DFT results

## amorphous InGaZnO4 with 6.9 OH per nm², surface Ga atom (bonded to 5 O; 4.3 Å below the adsorbate-free surface's top heavy atom) beside intact adsorbed SiF4, coverage 0.86 per nm²
r2SCAN ΔSCF on r2SCAN+rVV10 geometries results
remark: its lab check passed, but had no case like this; one small patch, and a learned potential made the glass; the surface is metastable, as it has a lower form; its calibration, in a metal, may not carry over; a bond of the surface opens
E_B(Ga 2p3/2) (adsorbate-free surface E_vac = 0, calibrated to one experimental line): 1121.94 eV

## clean GaN(10-10), surface Ga atom (bonded to 3 N, and to N of the adsorbate; level with the adsorbate-free surface's top heavy atom; Ga-N 1.92 to 1.95 Å, Ga-adsorbate N 2.02 Å; one of 2 alike) beside the adsorbed product of the step Hf(NMe2)4 → Hf(NMe2)3* + NMe2*, coverage 1.01 per nm²
PBEsol ΔSCF on r2SCAN+rVV10 geometries results
remark: its lab check passed, but had no case like this; its calibration, in a metal, may not carry over; the product may have lower forms
E_B(Ga 2p3/2) (adsorbate-free surface E_vac = 0, calibrated to one experimental line): 1121.95 eV

## bare GaAs(110), surface Ga atom (bonded to 3 As, and to N of the adsorbate; 0.1 Å below the adsorbate-free surface's top heavy atom; one of 2 alike) beside the adsorbed product of the step Hf(NMe2)4 → Hf(NMe2)3* + NMe2*, coverage 0.74 per nm²
r2SCAN ΔSCF on r2SCAN+rVV10 geometries results
remark: its lab check passed, but had no case like this; its calibration, in a metal, may not carry over; the product may have lower forms
E_B(Ga 2p3/2) (adsorbate-free surface E_vac = 0, calibrated to one experimental line): 1121.59 eV

## α-cristobalite SiO2(101) surface with 4.9 single silanol groups per nm², Ga atom (in C2H6GaO; bonded to O and C, and to 2 O of the surface) of the adsorbed product of the step O-GaEt2* + H2O → O-GaEt(OH)* + C2H6 (earlier: GaEt3 binds at O-H and loses Et as C2H6), coverage 0.61 per nm²
PBEsol ΔSCF on r2SCAN+rVV10 geometries results
remark: its lab check passed, but had no case like this; its calibration, in a metal, may not carry over; the product may have lower forms
E_B(Ga 2p3/2) (adsorbate-free surface E_vac = 0, calibrated to one experimental line): 1123.34 eV

## bare β-Ga2O3(010), surface Ga atom (bonded to 3 O, and to Cl of the adsorbate; 0.1 Å above the adsorbate-free surface's top heavy atom) beside the adsorbed product of the step MoO2Cl2 → MoO2Cl* + Cl*, coverage 0.73 per nm²
HSE06 ΔSCF on r2SCAN+rVV10 geometries results
remark: its lab check passed, but had no case like this; the surface is metastable, as it has a lower form; its calibration, in a metal, may not carry over; the product may have lower forms
E_B(Ga 2p3/2) (adsorbate-free surface E_vac = 0, calibrated to one experimental line): 1123.32 eV

## Ru(0001), with a quarter layer of O in hcp hollows (2×2), Ga atom (bonded to 3 C, and to O of the surface) of intact adsorbed GaEt3, coverage 0.99 per nm²
RPBE ΔSCF on r2SCAN+rVV10 geometries results
remark: its lab check passed, but had no case like this; its calibration, in a metal, may not carry over; at best metastable, as a reacted form is lower
Ga 2p3/2 XPS peak position on a Fermi-referenced binding-energy scale calibrated with one measured line: 1115.90 eV

## a-Si3N4 with 4.3 NH2/nm² and 4.3 NH/nm², Ga atom (bonded to 3 C, and to N of the surface) of intact adsorbed GaMe3, coverage 0.86 per nm²
PBEsol ΔSCF on r2SCAN+rVV10 geometries results
remark: its lab check passed, but had no case like this; one small patch, and a learned potential made the glass; the surface is metastable, as it has a lower form; its calibration, in a metal, may not carry over
E_B(Ga 2p3/2) (adsorbate-free surface E_vac = 0, calibrated to one experimental line): 1120.13 eV